r²SCAN+rVV10 predicts that a free-standing (-111) slab of monoclinic (P21/c) HfO2 with 5 cation layers (with 3 NH3 taken up on each face per 44 Å² cell) (remark: the same calculation in HSE06 missed its lab check; sensitive to the arrangement of H; the k-mesh can miss a band edge) has an ionisation energy (from the bulk band edge, mean of both faces) of 4.47 eV. one-shot HSE06 on r²SCAN+rVV10 orbitals and geometries predicts that a free-standing (001) slab of monoclinic (P21/c) Hf0.5Zr0.5O2 with 6 cation layers (Hf and Zr in alternate planes, with 1 × (O replaced by 2 F) on each face per 27 Å² cell) (remark: this method missed its lab check; the k-mesh can miss a band edge) has an ionisation energy (from the bulk band edge, face with the higher vacuum level) of 8.46 eV and an ionisation energy (from the bulk band edge, face with the lower vacuum level) of 8.38 eV. one-shot HSE06 on r²SCAN+rVV10 orbitals and geometries predicts that a free-standing (110) film of 8 cation layers cut from polar orthorhombic (Pca21) ZrO2 (polar axis c, with 5 H2O taken up on each face per 37 Å² cell) (remark: this method missed its lab check; some molecules are loosely bound and turn easily; sensitive to the arrangement of H; the k-mesh can miss a band edge) has an ionisation energy (from the bulk band edge, mean of both faces) of 6.50 eV.